First-principles data

At the HSE06 ΔSCF on r2SCAN+rVV10 geometries level, a surface Al atom (bonded to 3 N, and to F of the adsorbate; 0.8 Å below the adsorbate-free surface's top heavy atom; one of 3 alike) beside reacted F2 (split into 2 × F (on Al)) on pristine AlN(10-10) (coverage 1.08 per nm²) (remark: its lab check passed, but had no case like this; other products may be lower) shows a ΔE_B(Al 2p3/2) relative to the substrate line of 0.66 eV.
According to r2SCAN ΔSCF on r2SCAN+rVV10 geometries, an Al atom (bonded to C and 2 Cl, and to O of the surface) of intact adsorbed AlMeCl2 on α-cristobalite SiO2(101) with 2.4 OSiMe3 and 2.4 OH per nm² (coverage 0.61 per nm²) (remark: not checked against measurements; one of several forms of this termination) has a core-level Al 2p3/2 binding-energy shift (relative to Al bonded to C and 2 Cl in gaseous AlMeCl2) of -2.13 eV, an initial-state part of the Al 2p3/2 shift (relative to Al bonded to C and 2 Cl in gaseous AlMeCl2) of -1.16 eV and a final-state (screening) part of the Al 2p3/2 shift (relative to Al bonded to C and 2 Cl in gaseous AlMeCl2) of -0.97 eV.